Relaxed structures from a DFT study of the reaction O-TiF3* + H2O → O-TiF2(OH)* + HF (co-reactant's ligand exchange; following O-H* + TiF4 → O-TiF3* + HF; the grafted Ti is bonded to one O and one OH of the surface) on hydroxylated anatase TiO2(001), with 4.7 terminal OH per nm²

They can include metastable forms and reference structures, such as a clean host or a free molecule. Learned potentials proposed many of the starting structures, and made any amorphous part.

A slab (F3H11O78Ti37), relaxed in r2SCAN+rVV10 with the first 63 atoms held:
129
Lattice="11.3252 0 0 0 11.3252 0 0 0 30" pbc="T T F"
H 8.209 0.358 6
H 1.219 0.565 6.51
H 5.074 3.08 6.616
O 7.602 0.597 6.709
H 11.316 2.146 6.725
O 0.296 0.587 6.818
O 3.492 0.589 6.821
H 3.692 1.567 6.768
H 7.426 2.144 6.76
O 11.254 3.138 6.788
O 4.137 3.077 6.883
O 7.269 3.125 6.881
O 0.017 5.879 7.621
O 3.733 5.895 7.627
O 7.56 5.909 7.598
O 11.28 9.149 7.622
O 3.805 9.166 7.598
O 7.571 9.197 7.658
Ti 11.31 4.165 8.206
Ti 3.755 10.856 8.22
Ti 7.536 10.867 8.233
Ti 3.772 4.221 8.28
Ti 7.527 4.213 8.252
Ti 11.322 10.812 8.269
Ti -0.001 7.499 8.414
Ti 3.772 7.538 8.405
Ti 7.549 7.511 8.417
O 9.453 11.131 8.65
O 5.666 11.151 8.643
O 1.91 3.917 8.657
O 9.411 4.004 8.693
O 5.644 4.198 8.778
O 5.663 7.532 8.775
O 9.434 7.519 8.785
O 1.884 7.566 8.78
O 1.871 10.9 8.752
O 3.765 3.738 10.233
O 7.541 3.722 10.218
O 11.323 3.737 10.187
O 7.551 11.246 10.197
O 11.315 11.25 10.237
O 3.781 11.277 10.204
O 3.774 7.502 10.328
O 7.546 7.479 10.333
O 11.324 7.494 10.337
Ti 1.874 3.714 10.639
Ti 9.431 3.734 10.633
Ti 5.655 11.305 10.639
Ti 9.438 11.298 10.65
Ti 5.659 3.75 10.664
Ti 1.887 7.501 10.727
Ti 5.658 7.518 10.728
Ti 9.437 7.51 10.728
Ti 1.89 11.271 10.658
O 1.876 1.839 11.058
O 5.665 1.846 11.06
O 9.434 1.844 11.06
O 1.883 5.615 11.093
O 5.657 5.632 11.125
O 9.435 5.617 11.103
O 1.894 9.389 11.119
O 5.66 9.404 11.093
O 9.427 9.398 11.096
O 5.646 11.285 12.596
O 9.435 11.299 12.64
O 1.867 3.723 12.672
O 5.67 3.721 12.693
O 9.431 3.725 12.679
O 1.89 7.51 12.677
O 5.657 7.518 12.702
O 9.429 7.51 12.686
O 1.881 11.295 12.655
Ti 1.882 9.413 13.041
Ti 5.652 9.408 13.03
Ti 9.433 9.416 13.029
Ti 5.647 1.823 13.072
Ti 1.875 1.86 13.101
Ti 9.429 1.868 13.101
Ti 1.882 5.611 13.106
Ti 5.67 5.585 13.125
Ti 9.438 5.604 13.125
O 3.768 9.424 13.436
O 7.541 9.422 13.42
O 11.32 9.395 13.425
O 3.761 1.85 13.519
O 7.55 1.818 13.517
O 11.309 1.813 13.546
O 3.784 5.617 13.539
O 11.323 5.609 13.546
O 7.542 5.624 13.565
O 5.661 1.364 14.945
O 1.901 5.987 15.012
O 1.878 9.415 14.992
O 9.429 9.406 14.971
O 5.658 9.479 14.981
O 1.884 1.693 15.082
O 9.402 1.728 15.11
O 5.65 5.758 15.129
O 9.441 5.865 15.069
Ti 7.543 9.413 15.335
Ti 11.315 9.407 15.347
Ti 3.768 9.433 15.356
Ti 0.004 1.435 15.519
Ti 3.785 1.408 15.488
Ti 7.529 1.396 15.474
Ti 0.01 6.093 15.525
Ti 3.778 6.088 15.496
Ti 7.56 6.052 15.552
O 3.81 7.768 16.104
O 7.513 7.762 16.089
O 7.61 11.064 16.123
O 11.285 11.083 16.101
O 11.308 7.793 16.15
O 3.721 11.058 16.16
O 4.152 2.532 16.817
H 5.997 2.544 16.948
O 6.981 2.515 16.864
O 0.188 5.047 16.928
O 0.011 2.509 16.99
H 3.898 3.494 16.959
H 0.169 4.044 16.984
O 3.494 4.989 16.953
O 7.681 5.071 17.033
H 2.617 5.051 17.364
H 10.583 2.433 17.617
F 9.109 2.625 18.345
Ti 7.768 3.861 18.372
F 6.203 3.55 19.125
F 8.493 4.857 19.63

A slab (F3H13O79Ti37), relaxed in r2SCAN+rVV10 with the first 63 atoms held:
132
Lattice="11.3252 0 0 0 11.3252 0 0 0 30" pbc="T T F"
H 8.209 0.358 6
H 1.219 0.565 6.51
H 5.074 3.08 6.616
O 7.602 0.597 6.709
H 11.316 2.146 6.725
O 0.296 0.587 6.818
O 3.492 0.589 6.821
H 3.692 1.567 6.768
H 7.426 2.144 6.76
O 11.254 3.138 6.788
O 4.137 3.077 6.883
O 7.269 3.125 6.881
O 0.017 5.879 7.621
O 3.733 5.895 7.627
O 7.56 5.909 7.598
O 11.28 9.149 7.622
O 3.805 9.166 7.598
O 7.571 9.197 7.658
Ti 11.31 4.165 8.206
Ti 3.755 10.856 8.22
Ti 7.536 10.867 8.233
Ti 3.772 4.221 8.28
Ti 7.527 4.213 8.252
Ti 11.322 10.812 8.269
Ti -0.001 7.499 8.414
Ti 3.772 7.538 8.405
Ti 7.549 7.511 8.417
O 9.453 11.131 8.65
O 5.666 11.151 8.643
O 1.91 3.917 8.657
O 9.411 4.004 8.693
O 5.644 4.198 8.778
O 5.663 7.532 8.775
O 9.434 7.519 8.785
O 1.884 7.566 8.78
O 1.871 10.9 8.752
O 3.765 3.738 10.233
O 7.541 3.722 10.218
O 11.323 3.737 10.187
O 7.551 11.246 10.197
O 11.315 11.25 10.237
O 3.781 11.277 10.204
O 3.774 7.502 10.328
O 7.546 7.479 10.333
O 11.324 7.494 10.337
Ti 1.874 3.714 10.639
Ti 9.431 3.734 10.633
Ti 5.655 11.305 10.639
Ti 9.438 11.298 10.65
Ti 5.659 3.75 10.664
Ti 1.887 7.501 10.727
Ti 5.658 7.518 10.728
Ti 9.437 7.51 10.728
Ti 1.89 11.271 10.658
O 1.876 1.839 11.058
O 5.665 1.846 11.06
O 9.434 1.844 11.06
O 1.883 5.615 11.093
O 5.657 5.632 11.125
O 9.435 5.617 11.103
O 1.894 9.389 11.119
O 5.66 9.404 11.093
O 9.427 9.398 11.096
O 5.65 11.286 12.6
O 9.426 11.3 12.639
O 1.867 3.718 12.67
O 5.664 3.72 12.696
O 9.436 3.724 12.68
O 1.897 7.502 12.689
O 5.662 7.521 12.696
O 9.44 7.516 12.677
O 1.872 11.292 12.652
Ti 1.881 9.407 13.04
Ti 5.657 9.411 13.028
Ti 9.436 9.418 13.028
Ti 5.631 1.83 13.073
Ti 1.855 1.853 13.096
Ti 9.416 1.87 13.104
Ti 1.898 5.598 13.116
Ti 5.679 5.594 13.127
Ti 9.458 5.61 13.116
O 3.771 9.417 13.43
O 7.545 9.41 13.422
O 11.321 9.394 13.425
O 3.743 1.834 13.512
O 7.535 1.819 13.533
O 11.291 1.812 13.549
O 7.561 5.611 13.547
O 0.019 5.603 13.552
O 3.793 5.605 13.552
O 5.638 1.396 14.955
O 9.454 5.973 15.027
O 1.883 9.429 14.988
O 9.431 9.429 14.974
O 5.661 9.493 14.979
O 1.863 1.672 15.076
O 9.382 1.744 15.122
O 5.684 5.846 15.097
O 1.921 5.89 15.061
Ti 3.773 9.422 15.349
Ti 7.547 9.433 15.338
Ti 11.319 9.42 15.35
Ti 3.752 1.381 15.478
Ti 7.507 1.428 15.49
Ti 11.31 1.442 15.529
Ti 0.018 6.107 15.534
Ti 3.786 6.083 15.521
Ti 7.585 6.098 15.515
O 3.824 7.77 16.115
O 7.522 7.801 16.114
O 7.596 11.095 16.134
O 11.278 11.088 16.118
O 0.012 7.815 16.157
O 3.721 11.041 16.166
O 4.038 2.479 16.85
H 5.896 2.546 16.915
O 6.881 2.504 16.91
H 3.806 3.453 16.925
O 7.77 5.047 16.94
O 0.028 5.072 16.936
O 11.311 2.513 16.993
H 0.129 4.082 17.007
O 3.785 5.008 16.995
H 10.504 2.528 17.559
H 4.498 5.025 17.665
F 9.067 2.832 18.253
Ti 7.582 3.94 18.352
F 5.776 4.245 18.608
H 7.429 1.483 19.551
F 8.167 4.942 19.675
H 6.065 2.195 19.788
O 7.019 2.329 19.765

A slab (F3H13O79Ti37), relaxed in r2SCAN+rVV10 with the first 63 atoms held:
132
Lattice="11.3252 0 0 0 11.3252 0 0 0 30" pbc="T T F"
H 8.209 0.358 6
H 1.219 0.565 6.51
H 5.074 3.08 6.616
O 7.602 0.597 6.709
H 11.316 2.146 6.725
O 0.296 0.587 6.818
O 3.492 0.589 6.821
H 3.692 1.567 6.768
H 7.426 2.144 6.76
O 11.254 3.138 6.788
O 4.137 3.077 6.883
O 7.269 3.125 6.881
O 0.017 5.879 7.621
O 3.733 5.895 7.627
O 7.56 5.909 7.598
O 11.28 9.149 7.622
O 3.805 9.166 7.598
O 7.571 9.197 7.658
Ti 11.31 4.165 8.206
Ti 3.755 10.856 8.22
Ti 7.536 10.867 8.233
Ti 3.772 4.221 8.28
Ti 7.527 4.213 8.252
Ti 11.322 10.812 8.269
Ti -0.001 7.499 8.414
Ti 3.772 7.538 8.405
Ti 7.549 7.511 8.417
O 9.453 11.131 8.65
O 5.666 11.151 8.643
O 1.91 3.917 8.657
O 9.411 4.004 8.693
O 5.644 4.198 8.778
O 5.663 7.532 8.775
O 9.434 7.519 8.785
O 1.884 7.566 8.78
O 1.871 10.9 8.752
O 3.765 3.738 10.233
O 7.541 3.722 10.218
O 11.323 3.737 10.187
O 7.551 11.246 10.197
O 11.315 11.25 10.237
O 3.781 11.277 10.204
O 3.774 7.502 10.328
O 7.546 7.479 10.333
O 11.324 7.494 10.337
Ti 1.874 3.714 10.639
Ti 9.431 3.734 10.633
Ti 5.655 11.305 10.639
Ti 9.438 11.298 10.65
Ti 5.659 3.75 10.664
Ti 1.887 7.501 10.727
Ti 5.658 7.518 10.728
Ti 9.437 7.51 10.728
Ti 1.89 11.271 10.658
O 1.876 1.839 11.058
O 5.665 1.846 11.06
O 9.434 1.844 11.06
O 1.883 5.615 11.093
O 5.657 5.632 11.125
O 9.435 5.617 11.103
O 1.894 9.389 11.119
O 5.66 9.404 11.093
O 9.427 9.398 11.096
O 5.65 11.287 12.6
O 9.424 11.301 12.64
O 1.867 3.719 12.671
O 5.664 3.721 12.696
O 9.437 3.725 12.679
O 1.898 7.502 12.689
O 5.66 7.52 12.697
O 9.442 7.515 12.678
O 1.872 11.292 12.651
Ti 1.882 9.407 13.04
Ti 5.655 9.412 13.028
Ti 9.437 9.417 13.027
Ti 5.633 1.831 13.074
Ti 1.858 1.853 13.096
Ti 9.417 1.871 13.103
Ti 1.898 5.599 13.118
Ti 5.677 5.595 13.127
Ti 9.458 5.609 13.116
O 3.771 9.42 13.431
O 7.545 9.409 13.42
O 11.321 9.395 13.424
O 3.743 1.834 13.512
O 7.535 1.821 13.534
O 11.289 1.811 13.547
O 7.561 5.616 13.546
O 0.02 5.606 13.552
O 3.794 5.607 13.552
O 5.639 1.401 14.957
O 9.454 5.961 15.03
O 1.883 9.423 14.988
O 9.431 9.422 14.972
O 5.662 9.489 14.979
O 1.86 1.668 15.072
O 9.382 1.748 15.123
O 5.685 5.837 15.099
O 1.922 5.885 15.064
Ti 7.547 9.432 15.333
Ti 11.319 9.417 15.349
Ti 3.772 9.42 15.35
Ti 3.752 1.378 15.479
Ti 7.507 1.43 15.492
Ti 11.309 1.44 15.526
Ti 0.019 6.103 15.536
Ti 3.787 6.079 15.524
Ti 7.585 6.098 15.515
O 3.825 7.766 16.115
O 7.523 7.798 16.109
O 7.599 11.096 16.118
O 11.276 11.086 16.115
O 0.011 7.811 16.157
O 3.72 11.037 16.167
O 4.019 2.475 16.848
O 6.885 2.506 16.919
H 3.796 3.451 16.926
O 0.032 5.072 16.942
H 5.9 2.505 16.966
O 11.314 2.514 16.99
H 0.133 4.081 17.007
O 3.788 5.008 17.001
O 7.771 5.064 16.958
H 10.504 2.531 17.551
H 4.508 5.011 17.664
F 9.082 2.852 18.265
Ti 7.569 3.923 18.332
F 5.768 4.22 18.615
F 8.125 4.892 19.712
O 7.042 2.319 19.807
H 7.805 2.001 20.301
H 6.386 2.618 20.446

A slab (F3H13O79Ti37), relaxed in r2SCAN+rVV10 with the first 63 atoms held:
132
Lattice="11.3252 0 0 0 11.3252 0 0 0 30" pbc="T T F"
H 8.209 0.358 6
H 1.219 0.565 6.51
H 5.074 3.08 6.616
O 7.602 0.597 6.709
H 11.316 2.146 6.725
O 0.296 0.587 6.818
O 3.492 0.589 6.821
H 3.692 1.567 6.768
H 7.426 2.144 6.76
O 11.254 3.138 6.788
O 4.137 3.077 6.883
O 7.269 3.125 6.881
O 0.017 5.879 7.621
O 3.733 5.895 7.627
O 7.56 5.909 7.598
O 11.28 9.149 7.622
O 3.805 9.166 7.598
O 7.571 9.197 7.658
Ti 11.31 4.165 8.206
Ti 3.755 10.856 8.22
Ti 7.536 10.867 8.233
Ti 3.772 4.221 8.28
Ti 7.527 4.213 8.252
Ti 11.322 10.812 8.269
Ti -0.001 7.499 8.414
Ti 3.772 7.538 8.405
Ti 7.549 7.511 8.417
O 9.453 11.131 8.65
O 5.666 11.151 8.643
O 1.91 3.917 8.657
O 9.411 4.004 8.693
O 5.644 4.198 8.778
O 5.663 7.532 8.775
O 9.434 7.519 8.785
O 1.884 7.566 8.78
O 1.871 10.9 8.752
O 3.765 3.738 10.233
O 7.541 3.722 10.218
O 11.323 3.737 10.187
O 7.551 11.246 10.197
O 11.315 11.25 10.237
O 3.781 11.277 10.204
O 3.774 7.502 10.328
O 7.546 7.479 10.333
O 11.324 7.494 10.337
Ti 1.874 3.714 10.639
Ti 9.431 3.734 10.633
Ti 5.655 11.305 10.639
Ti 9.438 11.298 10.65
Ti 5.659 3.75 10.664
Ti 1.887 7.501 10.727
Ti 5.658 7.518 10.728
Ti 9.437 7.51 10.728
Ti 1.89 11.271 10.658
O 1.876 1.839 11.058
O 5.665 1.846 11.06
O 9.434 1.844 11.06
O 1.883 5.615 11.093
O 5.657 5.632 11.125
O 9.435 5.617 11.103
O 1.894 9.389 11.119
O 5.66 9.404 11.093
O 9.427 9.398 11.096
O 5.632 11.291 12.607
O 9.444 11.292 12.622
O 1.876 3.731 12.673
O 5.658 3.731 12.691
O 9.435 3.73 12.68
O 1.889 7.508 12.678
O 5.667 7.519 12.7
O 9.418 7.509 12.694
O 1.883 11.292 12.655
Ti 1.883 9.413 13.038
Ti 5.647 9.414 13.028
Ti 9.425 9.412 13.026
Ti 5.647 1.834 13.09
Ti 1.883 1.858 13.104
Ti 9.429 1.85 13.087
Ti 1.892 5.608 13.104
Ti 5.678 5.59 13.123
Ti 9.42 5.589 13.126
O 3.764 9.43 13.432
O 11.317 9.413 13.425
O 7.539 9.466 13.415
O 7.545 1.843 13.492
O 11.319 1.842 13.529
O 3.757 1.861 13.538
O 3.791 5.639 13.546
O 11.318 5.638 13.546
O 7.545 5.633 13.574
O 5.658 1.429 14.982
O 9.43 1.533 15.022
O 1.897 5.929 15.029
O 1.873 9.355 14.991
O 5.653 9.416 14.977
O 9.429 9.409 14.973
O 1.863 1.644 15.072
O 5.661 5.737 15.147
O 9.439 5.769 15.111
Ti 7.537 9.414 15.331
Ti 11.314 9.399 15.337
Ti 3.766 9.405 15.354
Ti 3.776 1.392 15.516
Ti 7.537 1.358 15.455
Ti 11.317 1.402 15.492
Ti 0.014 6.076 15.501
Ti 3.792 6.065 15.511
Ti 7.556 6.033 15.596
O 3.801 7.739 16.119
O 7.551 7.744 16.072
O 11.269 7.751 16.138
O 11.32 11.047 16.114
O 3.723 11.016 16.156
O 7.551 11.017 16.164
O 7.463 2.564 16.746
O 3.928 2.454 16.895
O 11.192 2.541 16.92
H 3.843 3.443 17.008
H 0.153 4.069 16.985
O 3.52 4.982 16.98
O 0.205 5.073 16.999
O 7.621 5.256 17.215
H 2.638 5.042 17.376
H 6.838 2.641 17.489
H 10.459 2.538 17.564
H 10.547 5.638 18.212
F 9.39 3.385 18.821
Ti 8.077 4.639 18.834
O 9.84 5.88 18.863
H 9.739 6.836 18.872
F 6.727 3.481 19.11
F 7.625 5.752 20.133

A slab (F3H13O79Ti37), relaxed in r2SCAN+rVV10 with the first 63 atoms held:
132
Lattice="11.3252 0 0 0 11.3252 0 0 0 30" pbc="T T F"
H 8.209 0.358 6
H 1.219 0.565 6.51
H 5.074 3.08 6.616
O 7.602 0.597 6.709
H 11.316 2.146 6.725
O 0.296 0.587 6.818
O 3.492 0.589 6.821
H 3.692 1.567 6.768
H 7.426 2.144 6.76
O 11.254 3.138 6.788
O 4.137 3.077 6.883
O 7.269 3.125 6.881
O 0.017 5.879 7.621
O 3.733 5.895 7.627
O 7.56 5.909 7.598
O 11.28 9.149 7.622
O 3.805 9.166 7.598
O 7.571 9.197 7.658
Ti 11.31 4.165 8.206
Ti 3.755 10.856 8.22
Ti 7.536 10.867 8.233
Ti 3.772 4.221 8.28
Ti 7.527 4.213 8.252
Ti 11.322 10.812 8.269
Ti -0.001 7.499 8.414
Ti 3.772 7.538 8.405
Ti 7.549 7.511 8.417
O 9.453 11.131 8.65
O 5.666 11.151 8.643
O 1.91 3.917 8.657
O 9.411 4.004 8.693
O 5.644 4.198 8.778
O 5.663 7.532 8.775
O 9.434 7.519 8.785
O 1.884 7.566 8.78
O 1.871 10.9 8.752
O 3.765 3.738 10.233
O 7.541 3.722 10.218
O 11.323 3.737 10.187
O 7.551 11.246 10.197
O 11.315 11.25 10.237
O 3.781 11.277 10.204
O 3.774 7.502 10.328
O 7.546 7.479 10.333
O 11.324 7.494 10.337
Ti 1.874 3.714 10.639
Ti 9.431 3.734 10.633
Ti 5.655 11.305 10.639
Ti 9.438 11.298 10.65
Ti 5.659 3.75 10.664
Ti 1.887 7.501 10.727
Ti 5.658 7.518 10.728
Ti 9.437 7.51 10.728
Ti 1.89 11.271 10.658
O 1.876 1.839 11.058
O 5.665 1.846 11.06
O 9.434 1.844 11.06
O 1.883 5.615 11.093
O 5.657 5.632 11.125
O 9.435 5.617 11.103
O 1.894 9.389 11.119
O 5.66 9.404 11.093
O 9.427 9.398 11.096
O 5.645 11.285 12.598
O 9.431 11.299 12.639
O 1.861 3.721 12.671
O 5.67 3.721 12.695
O 9.437 3.724 12.678
O 1.896 7.506 12.687
O 5.651 7.521 12.698
O 9.432 7.513 12.683
O 1.884 11.294 12.653
Ti 1.886 9.41 13.041
Ti 5.648 9.409 13.031
Ti 9.43 9.416 13.027
Ti 5.646 1.828 13.072
Ti 1.877 1.858 13.099
Ti 9.427 1.869 13.099
Ti 1.893 5.604 13.12
Ti 5.665 5.591 13.125
Ti 9.438 5.605 13.118
O 3.769 9.425 13.441
O 7.54 9.418 13.422
O 11.321 9.4 13.424
O 7.548 1.817 13.517
O 11.305 1.807 13.544
O 3.758 1.851 13.519
O 0.001 5.616 13.549
O 3.783 5.6 13.55
O 7.55 5.62 13.551
O 5.659 1.378 14.947
O 1.896 5.916 15.049
O 1.877 9.432 14.992
O 9.431 9.412 14.971
O 5.657 9.474 14.986
O 1.879 1.688 15.078
O 9.398 1.738 15.112
O 5.67 5.824 15.097
O 9.44 5.894 15.055
Ti 7.542 9.419 15.336
Ti 11.317 9.418 15.34
Ti 3.768 9.437 15.365
Ti 0.001 1.439 15.511
Ti 3.78 1.414 15.491
Ti 7.525 1.404 15.475
Ti 0.002 6.098 15.518
Ti 3.787 6.088 15.53
Ti 7.561 6.074 15.534
O 3.784 7.777 16.121
O 7.528 7.778 16.102
O 11.32 7.79 16.134
O 7.609 11.073 16.123
O 11.28 11.089 16.101
O 3.725 11.063 16.168
O 4.127 2.546 16.81
O 6.969 2.512 16.878
H 3.939 3.535 16.944
O 0.009 2.526 16.977
H 5.984 2.543 16.952
H 0.089 4.066 16.972
O 3.712 5.026 16.986
O 0.047 5.071 16.975
O 7.677 5.069 17.004
H 10.571 2.439 17.59
H 3.098 5.274 17.759
F 9.105 2.63 18.33
Ti 7.765 3.872 18.346
H 1.169 5.518 18.301
O 2.006 5.717 18.769
F 6.207 3.591 19.132
F 8.522 4.867 19.595
H 1.965 5.266 19.616

A slab (F2H12O79Ti37), relaxed in r2SCAN+rVV10 with the first 63 atoms held:
130
Lattice="11.3252 0 0 0 11.3252 0 0 0 30" pbc="T T F"
H 8.209 0.358 6
H 1.219 0.565 6.51
H 5.074 3.08 6.616
O 7.602 0.597 6.709
H 11.316 2.146 6.725
O 0.296 0.587 6.818
O 3.492 0.589 6.821
H 3.692 1.567 6.768
H 7.426 2.144 6.76
O 11.254 3.138 6.788
O 4.137 3.077 6.883
O 7.269 3.125 6.881
O 0.017 5.879 7.621
O 3.733 5.895 7.627
O 7.56 5.909 7.598
O 11.28 9.149 7.622
O 3.805 9.166 7.598
O 7.571 9.197 7.658
Ti 11.31 4.165 8.206
Ti 3.755 10.856 8.22
Ti 7.536 10.867 8.233
Ti 3.772 4.221 8.28
Ti 7.527 4.213 8.252
Ti 11.322 10.812 8.269
Ti -0.001 7.499 8.414
Ti 3.772 7.538 8.405
Ti 7.549 7.511 8.417
O 9.453 11.131 8.65
O 5.666 11.151 8.643
O 1.91 3.917 8.657
O 9.411 4.004 8.693
O 5.644 4.198 8.778
O 5.663 7.532 8.775
O 9.434 7.519 8.785
O 1.884 7.566 8.78
O 1.871 10.9 8.752
O 3.765 3.738 10.233
O 7.541 3.722 10.218
O 11.323 3.737 10.187
O 7.551 11.246 10.197
O 11.315 11.25 10.237
O 3.781 11.277 10.204
O 3.774 7.502 10.328
O 7.546 7.479 10.333
O 11.324 7.494 10.337
Ti 1.874 3.714 10.639
Ti 9.431 3.734 10.633
Ti 5.655 11.305 10.639
Ti 9.438 11.298 10.65
Ti 5.659 3.75 10.664
Ti 1.887 7.501 10.727
Ti 5.658 7.518 10.728
Ti 9.437 7.51 10.728
Ti 1.89 11.271 10.658
O 1.876 1.839 11.058
O 5.665 1.846 11.06
O 9.434 1.844 11.06
O 1.883 5.615 11.093
O 5.657 5.632 11.125
O 9.435 5.617 11.103
O 1.894 9.389 11.119
O 5.66 9.404 11.093
O 9.427 9.398 11.096
O 1.889 11.288 12.644
O 5.715 11.289 12.6
O 9.387 11.297 12.623
O 1.884 3.732 12.671
O 5.667 3.732 12.698
O 9.433 3.733 12.682
O 1.885 7.504 12.687
O 5.645 7.522 12.699
O 9.427 7.514 12.692
Ti 1.879 9.412 13.036
Ti 5.653 9.407 13.029
Ti 9.419 9.414 13.027
Ti 5.698 1.811 13.116
Ti 9.422 1.847 13.111
Ti 1.895 1.856 13.079
Ti 1.872 5.604 13.11
Ti 5.66 5.577 13.12
Ti 9.416 5.589 13.114
O 7.538 9.428 13.43
O 11.311 9.441 13.419
O 3.769 9.466 13.43
O 0.01 1.836 13.501
O 3.795 1.847 13.496
O 11.31 5.635 13.543
O 7.563 1.944 13.65
O 3.766 5.644 13.559
O 7.533 5.661 13.562
O 5.661 1.298 14.962
O 9.473 1.499 15.003
O 1.912 1.584 15.013
O 1.873 9.32 14.978
O 5.649 9.443 14.986
O 9.424 9.444 14.98
O 1.864 5.843 15.074
O 5.644 5.759 15.134
O 9.426 5.8 15.091
Ti 3.763 9.404 15.349
Ti 11.311 9.388 15.335
Ti 7.535 9.473 15.341
Ti 3.803 1.346 15.437
Ti 0.044 1.354 15.456
Ti 3.774 6.055 15.516
Ti 11.31 6.054 15.517
Ti 7.594 1.499 15.648
Ti 7.538 6.1 15.551
O 3.78 7.723 16.105
O 11.262 7.725 16.115
O 7.531 7.805 16.075
O 0.044 11.005 16.129
O 3.694 11.002 16.164
O 7.544 11.111 16.157
O 4.001 2.541 16.744
H 5.604 2.771 16.738
O 6.597 2.811 16.692
O 11.32 2.41 16.891
H 3.733 3.501 16.91
H 0.12 3.4 16.953
O 0.053 4.978 17.015
O 3.565 4.998 17.033
O 7.617 5.215 17.103
O 8.682 2.138 17.284
H 9.667 2.153 17.291
H 2.784 5.166 17.577
H 10.698 5 17.714
Ti 7.801 3.681 18.028
F 9.412 4.131 18.753
F 6.715 3.542 19.404

A slab (F2H12O79Ti37), relaxed in r2SCAN+rVV10 with the first 63 atoms held:
130
Lattice="11.3252 0 0 0 11.3252 0 0 0 30" pbc="T T F"
H 8.209 0.358 6
H 1.219 0.565 6.51
H 5.074 3.08 6.616
O 7.602 0.597 6.709
H 11.316 2.146 6.725
O 0.296 0.587 6.818
O 3.492 0.589 6.821
H 3.692 1.567 6.768
H 7.426 2.144 6.76
O 11.254 3.138 6.788
O 4.137 3.077 6.883
O 7.269 3.125 6.881
O 0.017 5.879 7.621
O 3.733 5.895 7.627
O 7.56 5.909 7.598
O 11.28 9.149 7.622
O 3.805 9.166 7.598
O 7.571 9.197 7.658
Ti 11.31 4.165 8.206
Ti 3.755 10.856 8.22
Ti 7.536 10.867 8.233
Ti 3.772 4.221 8.28
Ti 7.527 4.213 8.252
Ti 11.322 10.812 8.269
Ti -0.001 7.499 8.414
Ti 3.772 7.538 8.405
Ti 7.549 7.511 8.417
O 9.453 11.131 8.65
O 5.666 11.151 8.643
O 1.91 3.917 8.657
O 9.411 4.004 8.693
O 5.644 4.198 8.778
O 5.663 7.532 8.775
O 9.434 7.519 8.785
O 1.884 7.566 8.78
O 1.871 10.9 8.752
O 3.765 3.738 10.233
O 7.541 3.722 10.218
O 11.323 3.737 10.187
O 7.551 11.246 10.197
O 11.315 11.25 10.237
O 3.781 11.277 10.204
O 3.774 7.502 10.328
O 7.546 7.479 10.333
O 11.324 7.494 10.337
Ti 1.874 3.714 10.639
Ti 9.431 3.734 10.633
Ti 5.655 11.305 10.639
Ti 9.438 11.298 10.65
Ti 5.659 3.75 10.664
Ti 1.887 7.501 10.727
Ti 5.658 7.518 10.728
Ti 9.437 7.51 10.728
Ti 1.89 11.271 10.658
O 1.876 1.839 11.058
O 5.665 1.846 11.06
O 9.434 1.844 11.06
O 1.883 5.615 11.093
O 5.657 5.632 11.125
O 9.435 5.617 11.103
O 1.894 9.389 11.119
O 5.66 9.404 11.093
O 9.427 9.398 11.096
O 5.695 11.287 12.597
O 9.405 11.299 12.633
O 1.878 3.729 12.672
O 5.672 3.722 12.701
O 9.428 3.728 12.678
O 1.897 7.508 12.672
O 5.653 7.52 12.703
O 9.418 7.511 12.692
O 1.884 11.288 12.652
Ti 1.886 9.413 13.035
Ti 5.653 9.402 13.029
Ti 9.421 9.416 13.027
Ti 5.685 1.804 13.114
Ti 1.886 1.864 13.077
Ti 9.421 1.86 13.101
Ti 1.882 5.617 13.106
Ti 5.674 5.571 13.128
Ti 9.415 5.597 13.123
O 3.77 9.443 13.431
O 7.539 9.429 13.425
O 11.314 9.382 13.415
O 0.003 1.798 13.495
O 3.773 1.831 13.5
O 11.313 5.608 13.545
O 7.563 1.893 13.627
O 3.783 5.621 13.553
O 7.533 5.642 13.575
O 5.644 1.307 14.961
O 9.483 1.67 15.044
O 1.888 6.011 15.007
O 1.875 9.352 14.981
O 5.651 9.5 14.983
O 9.43 9.483 14.976
O 1.881 1.68 15.054
O 9.427 5.823 15.08
O 5.649 5.771 15.155
Ti 11.314 9.37 15.326
Ti 7.535 9.502 15.334
Ti 3.79 1.372 15.445
Ti 3.765 9.427 15.356
Ti 0.024 1.38 15.456
Ti 3.775 6.092 15.499
Ti 11.32 6.058 15.507
Ti 7.578 1.549 15.63
Ti 7.551 6.107 15.582
O 3.82 7.766 16.117
O 7.528 7.828 16.054
O 11.265 7.76 16.132
O 0.049 11.057 16.08
O 7.559 11.151 16.129
O 3.665 11.036 16.171
O 6.599 2.991 16.49
H 5.616 2.901 16.582
O 4.005 2.57 16.749
H 3.708 3.526 16.892
O 0.192 4.979 16.901
H 0.038 4.01 17.032
O 3.398 5.004 16.955
O 11.265 2.38 17.055
O 7.709 5.282 17.163
O 8.545 2.133 17.339
H 2.479 5.073 17.262
H 9.517 2.092 17.431
H 0.502 2.084 17.782
Ti 7.671 3.715 18.057
F 9.079 3.895 19.134
F 6.296 3.581 19.152
